According to hybrid DFT (HSE06), monoclinic Zn₃Ge₃P₃Sb₂As (Cm) has a mixing energy relative to ZnGePAs and ZnGePSb in the R3m structure of -0.482 meV atom⁻¹.